Simulation summary

crystal & functional & remark & thermochemical threshold energy at 0 K [eV] \\
\hline
gas-phase dissociative electron attachment e⁻ + ZnMe(CF3) → Zn(CF3) + CH3⁻ & r²SCAN-D4//ωB97X-D3(BJ) & not checked against measurements & 3.06 \\